First-principles data

Compound; Space group; Case; Functional; Remark; Result
Cu2CdSiSe3S; #31; disordered solid solution; r2SCAN; -; "mean separation between nearest-neighbor copper and selenium atoms 2.42 Å; mean separation between nearest-neighbor copper and sulfur atoms 2.29 Å; mean separation between nearest-neighbor cadmium and selenium atoms 2.66 Å; mean separation between nearest-neighbor cadmium and sulfur atoms 2.58 Å; mean separation between nearest-neighbor silicon and selenium atoms 2.30 Å; mean separation between nearest-neighbor silicon and sulfur atoms 2.16 Å"
3R β-CCuNS; -; fluorine dopant on a sulfur site (FS); r2SCAN with HSE06 band edges; further charges may be stable; "(0/-) level relative to the valence band maximum 1.05 eV; (0/-) level's depth below the conduction band minimum 2.37 eV"
diamond cubic Si; -; bismuth-sulfur pair (BiSi–SSi); HSE06; -; "complex binding energy ((Bi_Si–S_Si)⁺ formed from Bi_Si⁺ + S_Si⁰, positive = bound) 1.35 eV; complex binding energy ((Bi_Si–S_Si)⁰ formed from Bi_Si⁰ + S_Si⁰, positive = bound) 1.41 eV"
β-O2Te (021) surface; #61; O termination above Te, from the bulk band edges; r2SCAN+rVV10; -; EA 2.82 eV
Be2GeP4Si; #82; carbon dopant on a phosphorus site (CP); DD-RSH-CAM; -; "(0/-) level relative to the valence band maximum 0.06 eV; (0/-) level's depth below the conduction band minimum 1.61 eV"
Sr2ZnMoO6; I4/m; Mo vacancy, in the growth that favours it most; r2SCAN with HSE06 band edges; -; "defect formation energy at the valence band maximum (q = +4) 0.51 eV; defect formation energy at the valence band maximum (q = +3) 1.35 eV; defect formation energy at the valence band maximum (q = +1) 4.80 eV; defect formation energy at the valence band maximum (q = -1) 8.83 eV; defect formation energy at the valence band maximum (q = -2) 10.70 eV; defect formation energy at the valence band maximum (q = -3) 13.20 eV"
rutile F2Zn; #136; sulfur dopant on a fluorine site (SF), growth conditions giving the lowest defect formation energy; r2SCAN with HSE06 band edges; further charges may be stable; formation energy (EF = Eg/2) 2.36 eV
Al2As4Ba2Ca; #12; arsenic vacancy (VAs), crystallographic site 4i, (x, y, z) = (0.47, 0, 0.25); r2SCAN+rVV10 with HSE06 band edges; further charges may be stable; "(+/0) level relative to the valence band maximum 0.82 eV; (+/0) level's depth below the conduction band minimum 0.02 eV"
ZrSiSe0.5S0.5; #129; disordered solid solution; r2SCAN; -; "mixing enthalpy 9.4 meV atom⁻¹; alloy interaction parameter 0.112 eV per shared site; crystallographic density Dx 5.40 g/cm³; V/V_Vegard − 1 -0.1 %"
ordered In1.5Ga0.5O3 (21-34) surface; #148; InO termination above InO2, from the bulk band edges; r2SCAN; -; ionization potential 6.51 eV
Bi6O15P2Zn; #5; oxygen vacancy (VO), 4c site (0.03, 0.23, 0.16); r2SCAN with HSE06 band edges; further charges may be stable; free-to-bound emission linewidth at 300 K (hole capture in charge state 0) 0.61 eV
chalcopyrite BCuS2 (103) surface; -; Cu termination above S, from the bulk band edges; r2SCAN; -; EA 3.39 eV
monoclinic HfO2; #14; titanium dopant on a hafnium site (TiHf); r2SCAN; -; "(0/-) level relative to the valence band maximum 3.33 eV; (-/2-) level relative to the valence band maximum 4.45 eV"
Fe7(PO4)6; P-1; (001) surface, ending in O over FeO; r2SCAN+U; -; local magnetic moment of the topmost Fe atoms 3.78 μB
Ba2CuPt; #160; -; r2SCAN+rVV10; -; "nearest-neighbour bond length d(Pt–Cu) 2.58 Å; nearest-neighbour bond length d(Ba–Cu) 3.27 Å; nearest-neighbour bond length d(Ba–Pt) 3.27 Å"
NP-LaPtSn (101) surface; -; La termination above LaPt; r2SCAN; -; γ_surf 0.87 J m-2
ordered Rb0.5Li0.5F (010) surface; #15; 2 Li termination above F, from the bulk band edges; r2SCAN; -; EA -0.17 eV
SiTa (011) surface; #71; Si termination above Ta; r2SCAN; -; γ_surf 2.13 J m-2
MgAgAs-type AuErSn (110) surface; -; AuErSn termination above AuErSn, from the bulk band edges; r2SCAN; 4f levels left out; ionization potential 4.05 eV
Ruddlesden–Popper Ba3O7Zr2; -; nitrogen dopant on an oxygen site (NO), 8g site at (0, 0.5, 0.1); r2SCAN with HSE06 band edges; -; "number of unpaired electrons in the +3 charge state 2; number of unpaired electrons in the +2 charge state 1; number of unpaired electrons in the +1 charge state 0.00; number of unpaired electrons in the 0 charge state 1; number of unpaired electrons in the -1 charge state 0.00"
Ge2Rh2Y (101) surface; #139; half a plane of Y termination above Rh; r2SCAN; -; γ_surf 1.69 J m-2
BrMoNdO4; #2; zirconium dopant on a neodymium site (ZrNd), crystallographic site 2i, (x, y, z) = (0.1, 0.36, 0.23); DD-RSH-CAM; "further charges may be stable; 4f levels left out"; "(+/0) level relative to the valence band maximum 2.80 eV; (+/0) level's depth below the conduction band minimum 1.51 eV"
MgZn3Zr (010) surface; #63; Mg termination above Zn; r2SCAN; -; γ_surf 0.78 J m-2
As4BeSn2Zn (211) surface; #82; Sn termination above As and ZnAs and, on the other side, As termination above Sn; r2SCAN; -; "mean E_surf 0.74 J m-2; directionally averaged mean tensile surface stress f 0.5 N/m"